Q: What does PBEsol give for the band of the symmetric C-H stretch of CH3 bonded to N (one mode per cell) at the reacting site before the step O-Hf(NEtMe)(OH)2* + H2O → O-Hf(OH)3* + HNEtMe (earlier: Hf(NEtMe)4 binds at O-H and loses NEtMe as HNEtMe, then H2O replaces the grafted group's NEtMe with OH, releasing HNEtMe (twice)) on hydroxylated (101) face of α-cristobalite SiO<sub>2</sub> with 4.9 OH nm⁻² present as single silanols (1.6 nm² cell) (remark: such values missed their lab check in r2SCAN+rVV10)?
A: The harmonic normal-mode frequency is 2874 cm⁻¹.